formula  symmetry  system  method  remark  IE (semilocal DFT) [eV]  EA (semi-local DFT) [eV]
Ba2CdO3  Immm  (110) surface  r2SCAN+rVV10  about 0.6 eV less on a face of like energy; the crystal distorts in a learned potential  3.65  2.66
LiMg2AlTe4  I-42m  (110) surface, against: water  r2SCAN+rVV10  about 0.4 eV less on a face of like energy  6.06  3.13
Ba6Ga2TeO12(0 0 1)  C2/m  -  r2SCAN+rVV10  -  3.47  0.39
CsMgAs  P4/nmm  (001) surface  r2SCAN+rVV10  -  1.53  0.15
RbW2O4F5(0 0 1)  P2/c  -  r2SCAN+rVV10  -  9.42  6.08
PbTiO4(0 1 0)  Cmmm  -  r2SCAN+rVV10  the crystal distorts in a learned potential  7.41  6.12
Ba6Al2TeO12(0 0 1)  Fmmm  -  r2SCAN+rVV10  -  2.96  -0.04
Na3CaBiO5  C2/m  (151) surface, against: water  r2SCAN+rVV10  -  5.33  3.37
Hg2(BF4)F3(2 0 -1)  C2/m  -  r2SCAN+rVV10  the crystal distorts in a learned potential  9.71  7.05
Cs2S(11-20)  P6_3/mmc  atoms: as cut  r2SCAN+rVV10  -  3.89  1.53
Tl(SO4)F(1 1 0)  C2/c  -  r2SCAN+rVV10  about 1.2 eV less on a face of like energy  9.53  7.04
AgHfF7(0 0 1)  P2_1  atoms: as cut  r2SCAN+rVV10  from the mean of two faces 2.1 eV apart  9.51  8.30
tetragonal BaWO4(0 0 1)  -  -  r2SCAN+rVV10  -  7.35  2.15
NaSiBO4(1 0 0)  I-4  atoms: as cut  r2SCAN+rVV10  -  10.47  3.85
SrZn3O4(1 5 0)  Cmc2_1  -  r2SCAN+rVV10  -  4.88  3.12
Ni2V2O7(0001)  P-3  against: GaN  r2SCAN+rVV10  -  8.79  7.63